Q: What does B3LYP-D4/C-PCM give for the fourth transition state in the aqueous cleavage of the Si-O bond of Si(OSiH3)2(OH)-OH (a cluster model of SiO2) by water (3 further explicit waters, in pure water, associative path; at this point: Si-O breaks)?
A: The Si–O_LG distance (LG: leaving group) is 2.271 Å and the imaginary frequency magnitude is 127 cm⁻¹.

Task: estimate the r²SCAN result for interstitial O near the interface of amorphous ZrO2 on amorphous Al2O3 (2.7 Å into the amorphous ZrO2 from interface 1, bonded to 1 Al + 1 O at charge +2, bonded to 3 Al at charge -2, Fermi level at the VBM of amorphous ZrO2, against O2 molecules) (remark: one site in one model; the defect moves or rebonds away from this site; not checked against measurements).
Answer: E_form(q = 0) 0.83 eV

Task: estimate the r²SCAN result for La-substituted Ti site in an a-Al2O3 stack with TiN(001) electrodes on both sides and 5.2 more O per square nanometre (N = 8.6×10¹³ cm⁻², 1.4 Å from the electrode's outermost plane at interface 1, site with 5 N and 1 O bonds) (remark: one site in one model; the defect moves or rebonds away from this site).
Answer: shortest bond length of the La atom, to O 2.280 Å and net atomic charge of La from Bader analysis 2.10 e

Task: estimate the r²SCAN result for an ordered alloy with As on 1 of 16 Ru sites in Ru [P63/mmc] (neutral Ru15As cell of symmetry P-6m2, in tension along [0001], other stresses relaxed) (remark: run without spin, though a magnetic state lies lower at the highest stress).
Answer: energy relative to the unstrained structure at 1% tensile strain 2.0 meV/atom, energy relative to the unstrained structure at 2.5% tensile strain 12.0 meV/atom, energy relative to the unstrained structure at 5% tensile strain 45.5 meV/atom, energy relative to the unstrained structure at 7.5% tensile strain 96.2 meV/atom, energy relative to the unstrained structure at 8.8% tensile strain 126.6 meV/atom and energy relative to the unstrained structure at 10% tensile strain 159.6 meV/atom

Q: What does DD-r2SCAN give for the Mg_Hf-Vac_O complex in HZO [Pc] (atomically ordered alloy, global-minimum geometry for each charge state q) (remark: not checked against measurements)?
A: The P_min (q = 0), lowest principal value of the elastic dipole tensor Pij (P > 0 for expansion) is -6.0 eV, the intermediate eigenvalue of the elastic dipole tensor in charge state 0 (positive for lattice expansion) is 2.1 eV and the P1 in the 0 charge state (elastic dipole principal values ordered P1 ≥ P2 ≥ P3, positive for dilatation of the crystal) is 5.0 eV.

Task: estimate the r²SCAN result for Si on Ga's site with added H near the interface of Al2O3 on cation-terminated In0.5Ga0.5As(001) (3.7 Å inside In0.5Ga0.5As from interface 1, the cation-terminated top In0.5Ga0.5As (001) surface capped by Al2O3) (remark: one site in one model; not checked against measurements).
Answer: binding energy of H relative to a free H atom (positive if bound), charge state +1 before and after binding 1.06 eV

Q: What does ωB97X-D3(BJ) give for the gas-phase protolysis NiCp(NO) + CH3OH → Ni(CH3O)(NO) + CpH (remark: spin-contaminated)?
A: The distance between the Ni and C atoms of the reacting bond in the first reactant is 2.14 Å, the MBO of the reacting Ni–C bond in reactant 1 is 1.74 and the Ni Hirshfeld charge (first reactant) is 0.17 e.

Task: estimate the r²SCAN result for an O atom (bonded to 1 In and 2 Zn at 1.90 to 2.05 Å) in amorphous In-Ga-Zn oxide (In:Ga:Zn = 5:1:3) (defect-free, quenched sample 5) (remark: such values missed their lab check; a learned potential made the glass).
Answer: ¹⁷O quadrupolar coupling constant C_Q 4.47 MHz and EFG asymmetry parameter η 0.35

Task: estimate the rev-vdW-DF2 result for WOF4(ads) → WF4(ads) + O(ads) on tetragonal WSi2(112) (Si termination, Si precoverage 14.5 nm⁻²) (surface cell area 1.24 nm²) (remark: this method missed its lab check on clean surfaces' barriers; the search may have missed a lower arrangement of the layer; only an estimate, as no saddle converged; the clean surface's value is doubtful).
Answer: ΔEa,app (covered − clean), with gas-phase reference states -1.04 eV

Task: estimate the HSE result for the Ca_Hf-W_Hf complex in m-hafnia (charge -1, spin 1/2, about C1 symmetry, nucleus: W with 7 O at 1.90 to 2.22 Å, part of the defect and with the most spin) (remark: transition-metal guests' couplings missed their lab check; much of the isotropic part may be the PAW potential's error; the PAW potential made test molecules' isotropic parts too large; the orbital term is left out, and may be large; the isotropic part lacks core polarization; in a test radical the isotropic part was over 25% off the all-electron value).
Answer: A_iso(¹⁸³W) -177 MHz

Task: estimate the r2SCAN+rVV10 result for one triplet O2 molecule in amorphous-phase Y2O3 (solute at rest in its lowest-energy site in one amorphous cell, centred 1.37 Å from the nearest atom of the solute-free host, minimum solute–host separation r(O–O) = 2.54 Å) (remark: a learned potential made the glass; bonds of the glass change; the search can miss sites where the gas takes an electron or reacts; counted from a lower form of the glass; the gas is partly an ion, which semilocal DFT favours; some of the gas's spin passes to the glass).
Answer: overall charge on the molecule by Bader partitioning -0.51 e, proportion of the isolated molecule's spin that remains localised on it 0.74, intramolecular bond distance 1.279 Å, greatest distance moved by any atom of the glass 2.42 Å and deformation energy of the glass 0.54 eV

Task: estimate the ωB97M-V//ωB97X-D3(BJ) result for the gas-phase ligand-exchange reaction IrH2F4 + AlH3 → IrH3F3 + AlH2F (remark: not checked against measurements; a species has a lower, rearranged form; strong spin-orbit coupling is left out; a species is a high-lying quartet, not what would really form).
Answer: heat of reaction ΔH at 298 K -118.1 kJ mol⁻¹, ΔG of reaction at 100 °C and 1 bar -126.3 kJ mol⁻¹, ΔG of reaction at 200 °C and 1 bar -128.3 kJ mol⁻¹, ΔG of reaction at 300 °C and 1 bar -130.1 kJ mol⁻¹ and ΔG of reaction at 400 °C and 1 bar -131.9 kJ mol⁻¹